Computed values

compound & space group & method & magnetization M [μB/atom] \\
\hline
NaCaTaS4 & #62 & r2SCAN+rVV10 & 0.0 \\
Li3MnCuAs2 & #186 & DFT (r2SCAN) & 0.0 \\
B3N & P-4m2 & DFT (r2SCAN) & 0.0 \\
wurtzite CdS & #186 & DFT (r2SCAN) & 0.0 \\
RbMgHF2 & #123 & r2SCAN+rVV10 & 0.0 \\
Re3IrSi4 & R3 & DFT (r2SCAN) & 0.0 \\
orthorhombic perovskite RbNbO3 & - & r2SCAN+rVV10 & 0.0 \\
CuBeSe2 & P-4m2 & DFT (r2SCAN) & 0.0 \\
ZnAl2Te4 & I-4 & DFT (r2SCAN) & 0.0 \\
Sc2RuPt & Fm-3m & DFT (r2SCAN) & 0.0 \\
cubic double perovskite Sr2MgWO6 & - & r2SCAN+rVV10 & 0.0 \\
LuTe3 & #63 & r2SCAN+rVV10 & 0.0 \\
HgWO4 & #15 & hybrid DFT (HSE06) & 0.0 \\
Yb3AuHg2Cd3 & #189 & DFT (r2SCAN) & 0.0 \\
InTe & #194 & r2SCAN+rVV10 & 0.0 \\
Ba3In2O6 & #139 & hybrid DFT (HSE06) & 0.0 \\
Li2PoO3 & #15 & DFT (r2SCAN) & 0.0 \\
wolframite-type MgMoO4 & - & DFT (r2SCAN) & 0.0 \\
CoNiAs2 & #58 & DFT (r2SCAN) & 0.1 \\
ThRu4P12 & Im-3 & DFT (r2SCAN) & 0.0 \\
Bi2TiO5 & Cmc21 & DFT (r2SCAN) & 0.0 \\
KScSe2 & R-3m & r2SCAN+rVV10 & 0.0 \\
TlGe3TeBr5 & P3m1 & optB86b-vdW & 0.0 \\
RuRhSb2 & Pmc21 & DFT (r2SCAN) & 0.0 \\